Within optB88-vdW on rev-vdW-DF2 geometries, an ordered monolayer of the sulfonic acid C12H26O3S (R-SO3H → RSO3* + H*, R = dodecyl, H* on a surface anion) on bare rutile GeO2(110) (4.2 molecules per nm², 3 per cell) (remark: this kind of calculation missed its lab check; sensitive to the slab's thickness; such changes were mostly too negative; not every molecule is bonded to the surface) is found to have a coating-induced vacuum level shift without band bending of -1.19 eV.
Within r2SCAN on r2SCAN+rVV10 geometries, a C atom (bonded to 3 H and C; one of 2 alike) of intact adsorbed Ru(EtCp)2 on bare AlN(10-10) (coverage 0.59 per nm²) (remark: partly dissociated, with a bond stretched by over 18%) is found to have an initial-state Bader charge of C (no core hole) of 0.00 e, a Bader charge of C with the core hole (hole charge included) of -1.11 e, an adsorbate Bader electron gain in the core-hole state (overstates charge transfer) of 0.18 and an initial-state C 1s CLS range over like atoms (max − min) of 0.24 eV.
one Se atom on free-standing monolayer 1H-MoS2 with O in place of one S of the upper face (where it lands from below) was studied in HSE06-D3(BJ) on r2SCAN+rVV10 geometries, where its theoretical zone-center energy gap in a periodic sheet of 81 atoms equals 2.06 eV.
Within r2SCAN+rVV10, the band of the umbrella of CH3 bonded to N (mixed with the antisymmetric deformation of CH3 bonded to Si; 2 modes per cell) at the reacting site after the step SiMe3(NMe2) → SiMe3* + NMe2* on clean Ag(111) surface (computational cell 1.2 nm² in area) (remark: such values missed their lab check in r2SCAN+rVV10; the product may have lower forms) is found to have an intensity-weighted band center in the harmonic approximation of 1431 cm^-1 and a harmonic band position after H → D exchange of 1097 cm^-1.
Within r²SCAN, a Zn atom (bonded to 4 O; 2.69 Å from the defect) at an O vacancy holding one H (charge -1; as H on metal; the missing O was bonded to 1 In, 1 Ga and 1 Zn; nearest metals Zn at 1.7 Å, Ga at 1.7 Å, In at 2.3 Å, In at 2.8 Å and Zn at 3.2 Å) in amorphous In-Ga-Zn-O (In:Ga:Zn = 2:1:3) (remark: such values missed their lab check; a learned potential made the glass; it may ionize in a larger cell; metals trap two of the electrons, and in HSE06 such forms are almost never as stable as charge +1) is found to have a C_Q(⁶⁷Zn) of 23.9 MHz and an asymmetry parameter η of the electric field gradient tensor of 0.60.
Within r²SCAN, migration of the phosphorus interstitial in orthorhombic MoN in Pnma (kick-out ground state (P substituting for N, the N ejected), highest-energy transition state for 2D diffusion within the (100) plane, 1 N neighbours of P, N atoms pushed off their sites) is found to have a vibrational quantum of P for the lower of two modes orthogonal to the reaction coordinate (rigid host) of 65 meV and a higher vibrational energy ħω of P perpendicular to the migration path (host atoms fixed) of 73 meV.
the reaction MoH2Cp2* → MoHCp2* + H* on Mo(321) precovered with 10.8 O per nm² (slab area 1.67 × 10⁻¹⁴ cm² per cell) was studied in r2SCAN+rVV10//rev-vdW-DF2 (remark: the same calculation in rev-vdW-DF2 missed its lab check on clean surfaces' barriers; no saddle, as the path falls straight to the products; the top lies below the separated reactants or products), where its peak energy of the proposed reaction pathway with respect to the gaseous reactant equals -1.90 eV.
Pca21-phase HfO<sub>2</sub> doped with 3.12% Al and 3.12% Y (cation-site basis) and containing 1.56% compensating O vacancies (O-site basis) (stress-free, one Hf<sub>30</sub>AlYO<sub>63</sub> SQS, monodomain, 1 = long axis, 3 = polarization direction with fluorite as the nonpolar reference) was studied in HSE (remark: not checked against measurements), where its C44 equals 89 GPa, its C55 equals 72 GPa and its C66 equals 118 GPa.
Within DD-PBE0 on HSE06 geometries, B on Mg's site next to Li on Mg's site in MgO in Fm-3m (charge -1, spin 1/2, about Cs symmetry, nucleus: O with 6 Mg at 2.04 to 2.12 Å, 4.16 Å from the atom with the most spin, mean of 2 alike) is found to have an isotropic ¹⁷O HFCC of -4.76 MHz, an axial component of the ¹⁷O hyperfine tensor, (A∥ − A<sub>iso</sub>)/2 of -0.33 MHz, a C<sub>Q</sub>(¹⁷O) of -0.22 MHz and an atomic spin population (Voronoi partitioning) of 0.002 electrons.
A niobium-for-gallium substitution in ZB GaAs (minimum-energy configuration at every charge state) was studied in DD-r2SCAN, where its V<sub>rel</sub> (q = 0) equals 8.7 Å^3, its biaxial strain coefficient of the formation energy, (001) plane, tensile strain positive, charge state q = 0 equals -47 meV/% and its strain derivative of the defect formation energy under uniaxial tension along [110], charge state 0 equals -23 meV/%.
Within dielectric-dependent r2SCAN hybrid on r2SCAN geometries, In substituting for Ge at the Lomer dislocation in cubic Ge in Fd-3m (Burgers vector 1/2⟨110⟩, line along ⟨110⟩, glide plane (001), core structure: 5/7 ring, one defect per 16.1 Å of line) (remark: the same calculation in r2SCAN missed its lab check in Si; an electronic state is unsure; the crystal between the cell's cores is strongly sheared) is found to have an E<sub>b</sub> to the dislocation (q = -1, E<sub>b</sub> > 0 attractive) of 1.19 eV.
Within RPBE//r2SCAN+rVV10, a neutral Te atom on Si's site in clean dimer-reconstructed Si(001)-2×1, four dimers per supercell (slab model with a 1.18 nm² lateral cell) (remark: r2SCAN+rVV10 missed its lab check; includes a rearrangement of the surface) is found to have a layer-9-to-top-layer segregation energy, negative values favour segregation of -3.34 eV, a segregation energy from layer 9 to layer 3 (beneath a dimer row), negative if favorable of -0.78 eV and a fourth-layer segregation energy under a dimer row, referenced to the ninth layer, negative if favourable of -1.33 eV.
A titanium-for-silicon substitution adjacent to interstitial nitrogen in 4H-SiC (4H polytype, charge 0, spin 1/2, on the quasi-cubic site of Si, about Cs symmetry, nucleus: N with 1 C at 1.34 Å, 1 Si at 1.67 Å and 1 Ti at 1.92 Å, part of the defect and with the most spin) was studied in DD-PBE0 on HSE06 geometries (remark: the sign means little, as η is near 1), where its ¹⁴N NQCC equals 1.81 MHz.
Within ωB97M-V//ωB97X-D3(BJ), the gas-phase dissociation YEt2(OH) → YEt2 + OH (remark: not checked against measurements) is found to have a bond cleavage energy at 0 K of 5.61 eV.
Ge_db + O (site back-bonded to three Ge) near the interface of a GeO<sub>2</sub> film on a Ge(001) substrate (1.4 Å on the germanium side of interface no. 2) was studied in HISS (remark: one site in one model; the site was built around H, so may be tight; a lower structure may be missing; the passivant also bonds to other atoms; not checked against measurements), where its energy required to remove the O atom to a free neutral atom at fixed defect charge -1 equals 4.61 eV, its binding energy E<sub>b</sub> with respect to a free O atom (E<sub>F</sub> at the Ge VBM, E<sub>b</sub> > 0 if bound) equals 4.25 eV, its E<sub>b</sub> vs. free O atom (E<sub>F</sub> at Ge midgap, positive if bound) equals 4.61 eV and its oxygen binding energy referenced to the free atom for a Fermi level at the germanium conduction band edge (positive when bound) equals 4.61 eV.
Ag on Si's site in beta-Si3N4 in P63/m (charge -1, spin 1, about Cs symmetry, nucleus: N with 2 Si at 1.67 to 1.68 Å and 1 Ag at 2.08 Å, 2.08 Å from the atom with the most spin) was studied in HSE (remark: the sign means little, as η is near 1), where its ¹⁴N NQCC equals -3.68 MHz and its η<sub>Q</sub> equals 0.94.
Within ωB97M-V//ωB97X-D3(BJ), gaseous W(CH3O)2Cl3 is found to have a multiplicity of the most stable spin state of 2.
An O atom (neighbours Zn at 1.85 Å (which has 4 O), Zn at 1.97 Å (4 O), In at 2.19 Å (5 O), Zn at 2.28 Å (5 O); 2.81 Å from the defect) at an O vacancy with one H 2.2 Å away (charge -1; as H on metal; the missing O was bonded to 1 In and 2 Ga; the metals nearest to the vacant site are Ga at 1.0 Å, Ga at 1.8 Å, In at 2.7 Å, In at 3.0 Å and Zn at 3.4 Å) in amorphous In-Ga-Zn oxide (In:Ga:Zn = 2:1:1) was studied in LAK on r2SCAN geometries (remark: such values missed their lab check; a learned potential made the glass; metals trap two of the electrons, and in HSE06 such forms are almost never as stable as charge +1), where its C_Q (e²qQ/h) of ¹⁷O equals -2.37 MHz and its asymmetry parameter η of the electric field gradient tensor equals 0.33.
An O atom (in C4H10AlO3; bonded to O and C; accepting an H bond from O) of the adsorbed product of the step O-AlEt2* + O3 → O-AlEt(CH2CH2-OOOH)* (earlier: AlEt3 monomer binds at O-H and loses Et as C2H6) on surface-hydroxylated (0001) α-Al<sub>2</sub>O<sub>3</sub> (areal density of bridging OH = 15.3 nm⁻²) (coverage = 0.73/nm2) was studied in r2SCAN ΔSCF on r2SCAN+rVV10 geometries (remark: its lab check passed, but had no case like this; the product may have lower forms), where its initial-state term of ΔE<sub>B</sub>(O 1s) relative to the substrate line equals 3.67 eV.
acetylacetone (enol) adsorbed on bare WC(0001), ending in W (not dissociated, surface concentration 1.14E14 cm-2) was studied in rev-vdW-DF2, where its length of the shortest adsorbate-to-surface O-W bond equals 2.07 angstrom.
Within LAK on r2SCAN geometries, a Ga atom (bonded to 4 O at 1.78 to 1.88 Å) in amorphous Ga-Zn oxide (Ga:Zn = 2:1) (defect-free, quenched sample 4) (remark: such values missed their lab check; a learned potential made the glass) is found to have a ⁷¹Ga quadrupole coupling constant (C_Q) of 28.9 MHz.
the reaction AlI3* → AlI2* + I* on Al-terminated θ-CuAl2(001) precovered with 2.2 acac per nm² (1.83 nm² cell, acac: acetylacetonate) was studied in RPBE//rev-vdW-DF2 (remark: the layer rearranges into a higher form than its reference, and a lower one may exist; the layer has a lower arrangement that the search missed; the surface itself rearranges; the reactant is unbound in this method, so this means little; the top lies below the separated reactants or products), where its reaction barrier measured from the adsorbed reactant equals -0.24 eV.
Within TASK, missing O atom with N added, near the boundary of amorphous La<sub>2</sub>O<sub>3</sub> on amorphous SiO<sub>2</sub> (1.8 Å from interface 1 on the amorphous La<sub>2</sub>O<sub>3</sub> side) (remark: one site in one model; a metastable level in HSE06; the passivant doesn't stay bonded at the defect; includes a wider rearrangement of the stack; an unsure charge correction; its depth differs with its charge; the same calculation in HSE06 missed its lab check) is found to have a +4/+3 trap level above the valence band edge of amorphous La<sub>2</sub>O<sub>3</sub> of 1.76 eV.
Within DD-r2SCAN, a carbon-for-oxygen substitution adjacent to a niobium-for-hafnium substitution in monoclinic HfO<sub>2</sub> in P2<sub>1</sub>/c (minimum-energy configuration at every charge state) (remark: not checked against measurements) is found to have a relaxation volume of the defect with charge -2, electron chemical potential at the VBM of 8.5 Å^3 and a charge-state -2 relaxation volume, Fermi level pinned to the conduction band edge of 6.0 Å^3.